r2SCAN gives AgBiCr4O14 in I4 a refractive index for light polarized perpendicular to the c axis of 2.266 and a refractive index n<sub>c</sub> (E ∥ c) of 2.062.

r²SCAN and r²SCAN+rVV10 predicts that AgAlGeSe<sub>4</sub> in I-4 has a refractive index for light polarized perpendicular to the c axis of 2.673 and a refractive index n<sub>c</sub> (E ∥ c) of 2.654.

r2SCAN gives BiTeCl in P6<sub>3</sub>mc a refractive index for light polarized perpendicular to the c axis of 3.128 and a refractive index n<sub>c</sub> (E ∥ c) of 2.317.

r²SCAN and r²SCAN+rVV10 predicts that Zn<sub>3</sub>BeTe<sub>4</sub> in I-42m has a refractive index for light polarized perpendicular to the c axis of 2.764 and a refractive index n<sub>c</sub> (E ∥ c) of 2.749.

r2SCAN predicts that SrMg<sub>2</sub>V<sub>2</sub>O<sub>8</sub> in I4<sub>1</sub>cd has a refractive index for light polarized perpendicular to the c axis of 1.896 and a refractive index n<sub>c</sub> (E ∥ c) of 1.858.

r2SCAN gives chalcopyrite ZnSiP2 in I-42d a refractive index for light polarized perpendicular to the c axis of 3.076 and a refractive index n<sub>c</sub> (E ∥ c) of 3.091. In experiments on it, the refractive index is 3.06 (at 900 nm, in the basal plane, 300 K).

r²SCAN and r²SCAN+rVV10 gives HgBeTe2 in Cm a RI for light linearly polarised in the direction θ = 80° (from z), φ = 0° (from x) of 3.013, a refractive index n<sub>b</sub> (E ∥ b) of 3.068 and a refractive index n<sub>c</sub> (E ∥ c) of 3.181.

r2SCAN predicts that YMgCuP<sub>2</sub> in P3m1 has a refractive index for light polarized perpendicular to the c axis of 3.473 and a refractive index n<sub>c</sub> (E ∥ c) of 3.489.